{"compound": "La3Y2Ga3O12", "space_group": "No. 230", "system": "T = 300 K", "method": "DFT (r2SCAN)", "cubic-to-harmonic force ratio in percent at classical thermal displacements": 16, "four-phonon scattering as a percentage of all scattering of heat-carrying phonons": 3, "coherence contribution to lattice thermal conductivity in percent": 19}
{"compound": "ZnNi4O5", "space_group": "No. 12", "method": "r²SCAN+U", "Zn RMS displacement per axis at 0 K [Å]": 0.040, "Ni RMS displacement per axis at 0 K [Å]": 0.037, "O RMS displacement per axis at 0 K [Å]": 0.053}
{"compound": "ZnMnIn4S8", "space_group": "No. 8", "method": "r²SCAN+rVV10 and PBEsol+U", "maximum longitudinal piezoelectric stress coefficient [C/m2]": 0.44, "longitudinal piezoelectric d constant maximised over direction [pC/N]": 7.9, "highest piezoelectric d constant for shear deformation [pC/N]": 7.5, "hydrostatic d coefficient magnitude [pC/N]": 7.0, "largest longitudinal piezoelectric voltage constant [mV m/N]": 95.4, "largest electromechanical coupling k_t² [%]": 4.1}
{"compound": "Ba2ScRuO6", "space_group": "No. 225", "method": "DFT (r2SCAN)", "NN Ru–O separation [Å]": 1.96, "NN Sc–O separation [Å]": 2.11, "NN Ba–O separation [Å]": 2.88}
{"compound": "CaScO(AsO4)", "space_group": "No. 15", "system": "CB electrons", "method": "HSE06+SOC", "peak relaxation-time-normalized power factor at 300 K [×10¹⁰ W/(m K² s)]": 2.9, "peak relaxation-time-normalized power factor at 600 K [×10¹⁰ W/(m K² s)]": 7.8, "peak relaxation-time-normalized power factor at 900 K [×10¹⁰ W/(m K² s)]": 14}
{"compound": "KZn2(BO3)Cl2", "space_group": "No. 155", "method": "DFT (r2SCAN)", "ΔE_f [eV/atom]": -2.0}
{"compound": "monoclinic strontium zinc tungstate", "system": "T = 300 K", "method": "DFT (r2SCAN)", "lattice thermal conductivity along the a axis [W/(m·K)]": 2.7, "lattice thermal conductivity along the b axis [W/(m·K)]": 2.6, "LTC along the c-axis [W/(m·K)]": 2.7}
{"compound": "ferroelectric lithium tantalate", "space_group": "No. 161", "method": "DFT (r2SCAN)", "frequency of the strongest Raman-active phonon [cm-1]": 597, "area % of the strongest Raman peak": 22, "scattering efficiency of the strongest Raman-active phonon [×10⁻⁹ per cm per sr]": 490, "combined scattering efficiency of all Raman-active modes [×10⁻⁹ per cm per sr]": 2200, "average electronic dielectric constant": 4.63, "experiment": "electronic permittivity = 4.53 (single crystal, along c, 300 K, infrared reflectivity fit)"}
{"compound": "luberoite (Pt5Se4)", "method": "DFT (r2SCAN)", "square root of the a-axis mean-square displacement of Pt at 298 K [Å]": 0.065, "√⟨u_b²⟩ of Pt at 298 K [Å]": 0.068, "√⟨u_c²⟩ of Pt at 298 K [Å]": 0.068, "square root of the a-axis mean-square displacement of Se at 298 K [Å]": 0.071, "√⟨u_b²⟩ of Se at 298 K [Å]": 0.073, "√⟨u_c²⟩ of Se at 298 K [Å]": 0.069}
{"compound": "Ba3Ti2O7", "space_group": "Fmm2", "method": "DFT (r2SCAN)", "index of refraction for a-polarized light": 2.230, "n_b": 2.209, "n (E ∥ c)": 2.183}
{"compound": "ordered Mg0.4Hg0.2Zn0.4Se", "space_group": "No. 119", "method": "r²SCAN+rVV10 and r²SCAN", "C11 [GPa]": 90.7, "C12 [GPa]": 31.3, "C13 [GPa]": 49.9, "C33 [GPa]": 75.0, "C44 [GPa]": 26.8, "C66 [GPa]": 11.2}
{"compound": "TiSn7O16", "space_group": "No. 71", "system": "T = 300 K", "method": "DFT (r2SCAN)", "median phonon mean free path for heat conduction [nm]": 73, "κ-weighted median phonon speed [km s⁻¹]": 3.6, "median lifetime of heat-carrying phonons [ps]": 20}